First-principles data

PBEsol+DMFT predicts that tetragonal LuRh2PtB (P4/mmm) has a largest screened d-shell local moment in the paramagnetic phase of 0.044 Bohr magnetons and a maximum short-time (τ = 0) d-shell moment of 1.192 Bohr magnetons. PBEsol+DMFT predicts that cubic NaLuRuH6 (F-43m) has a largest screened d-shell local moment in the paramagnetic phase of 0.000 Bohr magnetons and a maximum short-time (τ = 0) d-shell moment of 1.279 Bohr magnetons. PBEsol+DMFT gives NbGe2 (I4/mmm) (on the lattice of WGe2) a largest screened d-shell local moment in the paramagnetic phase of 0.067 Bohr magnetons, a maximum short-time (τ = 0) d-shell moment of 1.723 Bohr magnetons and a quasiparticle mass enhancement of 1.065. PBEsol+DMFT predicts that CsCl-type FeSi (biaxially strained by -2% in the (111) plane) has a largest screened d-shell local moment in the paramagnetic phase of 0.093 Bohr magnetons, a maximum short-time (τ = 0) d-shell moment of 1.540 Bohr magnetons and a quasiparticle mass enhancement of 1.286. PBEsol+DMFT predicts that NbW (Fd-3m) (-2% uniaxial strain along [001]) has a largest screened d-shell local moment in the paramagnetic phase of 0.089 Bohr magnetons, a maximum short-time (τ = 0) d-shell moment of 1.709 Bohr magnetons and a quasiparticle mass enhancement of 1.053. PBEsol+DMFT gives full-Heusler MnFe2Si (+1.5% [001] uniaxial strain, lateral dimensions fixed) a largest screened d-shell local moment in the paramagnetic phase of 2.692 Bohr magnetons and a maximum short-time (τ = 0) d-shell moment of 3.032 Bohr magnetons. PBEsol+DMFT predicts that hexagonal ScNiAl (P6_3/mmc) has a largest screened d-shell local moment in the paramagnetic phase of 0.037 Bohr magnetons, a maximum short-time (τ = 0) d-shell moment of 1.018 Bohr magnetons and a quasiparticle mass enhancement of 1.118. PBEsol+DMFT predicts that tetragonal Ta3Mo2 (I4/mmm) has a largest screened d-shell local moment in the paramagnetic phase of 0.067 Bohr magnetons, a maximum short-time (τ = 0) d-shell moment of 1.718 Bohr magnetons and a quasiparticle mass enhancement of 1.052. PBEsol+DMFT predicts that orthorhombic CaLaNi2Si4 (Amm2) has a largest screened d-shell local moment in the paramagnetic phase of 0.054 Bohr magnetons, a maximum short-time (τ = 0) d-shell moment of 0.986 Bohr magnetons and a quasiparticle mass enhancement of 1.075. PBEsol+DMFT gives FeCo2Sb (I4/mmm) (-0.5% biaxial strain in the (001) plane) a largest screened d-shell local moment in the paramagnetic phase of 2.379 Bohr magnetons and a maximum short-time (τ = 0) d-shell moment of 2.608 Bohr magnetons. PBEsol+DMFT predicts that ilmenite-type LiNbO3 (R-3) (+2% biaxial strain in the (11-20) plane, other dimensions held) has a largest screened d-shell local moment in the paramagnetic phase of 0.000 Bohr magnetons and a maximum short-time (τ = 0) d-shell moment of 1.365 Bohr magnetons. PBEsol+DMFT gives trigonal TiSnPtS6 (P3m1) a largest screened d-shell local moment in the paramagnetic phase of 0.000 Bohr magnetons and a maximum short-time (τ = 0) d-shell moment of 1.425 Bohr magnetons. PBEsol+DMFT predicts that Heusler MnPd2In (pressure: 5 GPa) has a largest screened d-shell local moment in the paramagnetic phase of 3.973 Bohr magnetons and a maximum short-time (τ = 0) d-shell moment of 4.055 Bohr magnetons. PBEsol+DMFT gives cubic Mn5Al3 (Im-3m) a largest screened d-shell local moment in the paramagnetic phase of 3.283 Bohr magnetons and a maximum short-time (τ = 0) d-shell moment of 3.510 Bohr magnetons. PBEsol+DMFT predicts that cubic BaFeO3 (Pm-3m) (biaxially strained by -2.25% in the (001) plane) has a largest screened d-shell local moment in the paramagnetic phase of 3.706 Bohr magnetons and a maximum short-time (τ = 0) d-shell moment of 3.875 Bohr magnetons. PBEsol+DMFT gives tau-MnAl (P4/mmm) (-2.4% biaxial strain in the (110) plane, other dimensions held) a largest screened d-shell local moment in the paramagnetic phase of 2.331 Bohr magnetons and a maximum short-time (τ = 0) d-shell moment of 2.806 Bohr magnetons. PBEsol+DMFT predicts that trigonal WCr2O8 (P-3m1) has a largest screened d-shell local moment in the paramagnetic phase of 0.340 Bohr magnetons, a maximum short-time (τ = 0) d-shell moment of 1.746 Bohr magnetons and a quasiparticle mass enhancement of 1.359. PBEsol+DMFT predicts that WMoNiAl (F-43m) has a largest screened d-shell local moment in the paramagnetic phase of 0.141 Bohr magnetons, a maximum short-time (τ = 0) d-shell moment of 1.660 Bohr magnetons and a quasiparticle mass enhancement of 1.209. PBEsol+DMFT gives orthorhombic MnInSi (Pmmm) a largest screened d-shell local moment in the paramagnetic phase of 1.311 Bohr magnetons, a maximum short-time (τ = 0) d-shell moment of 2.296 Bohr magnetons and a quasiparticle mass enhancement of 2.865. PBEsol+DMFT predicts that Cu3MoN4 (Pmn21) has a largest screened d-shell local moment in the paramagnetic phase of 0.029 Bohr magnetons, a maximum short-time (τ = 0) d-shell moment of 0.534 Bohr magnetons and a quasiparticle mass enhancement of 1.018. PBEsol+DMFT gives rhombohedral TiW2N3 (R32) a largest screened d-shell local moment in the paramagnetic phase of 0.047 Bohr magnetons, a maximum short-time (τ = 0) d-shell moment of 1.442 Bohr magnetons and a quasiparticle mass enhancement of 1.034. PBEsol+DMFT gives PdMn7 (Fm-3m) (-2% biaxial strain in the (001) plane) a largest screened d-shell local moment in the paramagnetic phase of 1.039 Bohr magnetons, a maximum short-time (τ = 0) d-shell moment of 2.310 Bohr magnetons and a quasiparticle mass enhancement of 2.254. PBEsol+DMFT gives VRh2Sn (I4/mmm) a largest screened d-shell local moment in the paramagnetic phase of 1.506 Bohr magnetons, a maximum short-time (τ = 0) d-shell moment of 2.267 Bohr magnetons and a quasiparticle mass enhancement of 2.458. PBEsol+DMFT gives cubic TiTaCr4 (F-43m) a largest screened d-shell local moment in the paramagnetic phase of 0.124 Bohr magnetons, a maximum short-time (τ = 0) d-shell moment of 1.974 Bohr magnetons and a quasiparticle mass enhancement of 1.217. PBEsol+DMFT gives orthorhombic SrTi2N3 (Immm) a largest screened d-shell local moment in the paramagnetic phase of 0.096 Bohr magnetons, a maximum short-time (τ = 0) d-shell moment of 1.383 Bohr magnetons and a quasiparticle mass enhancement of 1.145. PBEsol+DMFT gives cubic TiNi2 (Fd-3m) a largest screened d-shell local moment in the paramagnetic phase of 0.271 Bohr magnetons, a maximum short-time (τ = 0) d-shell moment of 1.656 Bohr magnetons and a quasiparticle mass enhancement of 1.341. PBEsol+DMFT predicts that Ta2AlCo5 (C222) (-1.2% uniaxial strain along [100]) has a largest screened d-shell local moment in the paramagnetic phase of 0.505 Bohr magnetons, a maximum short-time (τ = 0) d-shell moment of 1.512 Bohr magnetons and a quasiparticle mass enhancement of 1.582. PBEsol+DMFT gives AlNiP (I4/mmm) a largest screened d-shell local moment in the paramagnetic phase of 0.062 Bohr magnetons, a maximum short-time (τ = 0) d-shell moment of 0.944 Bohr magnetons and a quasiparticle mass enhancement of 1.138. PBEsol+DMFT predicts that ZrV2C2 (R-3m) has a largest screened d-shell local moment in the paramagnetic phase of 0.095 Bohr magnetons, a maximum short-time (τ = 0) d-shell moment of 1.752 Bohr magnetons and a quasiparticle mass enhancement of 1.186. PBEsol+DMFT predicts that rhombohedral VGaO3 (R-3) (in the unit cell of VAlO3) has a largest screened d-shell local moment in the paramagnetic phase of 1.904 Bohr magnetons and a maximum short-time (τ = 0) d-shell moment of 2.134 Bohr magnetons. PBEsol+DMFT predicts that orthorhombic TaMoAs2 (Imm2) has a largest screened d-shell local moment in the paramagnetic phase of 0.000 Bohr magnetons, a maximum short-time (τ = 0) d-shell moment of 1.755 Bohr magnetons and a quasiparticle mass enhancement of 1.060. PBEsol+DMFT predicts that tetragonal Sr2RhAuN (P4/mmm) has a largest screened d-shell local moment in the paramagnetic phase of 0.091 Bohr magnetons, a maximum short-time (τ = 0) d-shell moment of 1.158 Bohr magnetons and a quasiparticle mass enhancement of 1.052.